DFT (r2SCAN) predicts that Zn$_2$SiO$_4$ [I$\bar{4}$2m] has an electron effective mass of 0.37 mₑ.
r2SCAN0 predicts that LaAuZnSb2 [P3m1] has an average volume per atom of 27.6 Å³ per atom.
DFT (r2SCAN) predicts that CaCu$_4$In [F$\bar{4}$3m] (+0.75% uniaxial deformation along [001]) has a mass density of 7.304 g/cm3, an average nearest-neighbor distance ⟨d$_{NN}$⟩ of 2.668 Å, a shortest Cu–neighbor distance in the first coordination shell of 2.514 Å, a d$_{max}$ from Cu to its first coordination shell of 2.560 Å and an avg. transverse strain ε$_T$ of -0.243 %.
AM05 gives MgHgGe$_2$P$_4$ [I$\bar{4}$] an orientationally averaged effective hole mass (harmonic average) of 0.198 mₑ.
DFT (r2SCAN) predicts that W$_3$Ta$_8$Mo [Immm] (at p = 4 GPa) has an average volume per atom of 16.9 Å³ per atom.
DFT (PBEsol) gives MgIn$_2$Se$_4$ [I$\bar{4}$2m] an average volume per atom of 27.7 Å³ per atom.
DFT-LDA predicts that Be$_2$Zn$_3$SSe$_4$ [R3m] has an average volume per atom of 19.0 Å³ per atom.
PET-OMat-S (machine-learned potential) predicts that TiPSe [Immm] (remark: without LO-TO splitting) has a highest Γ-point phonon frequency of 341 cm^-1.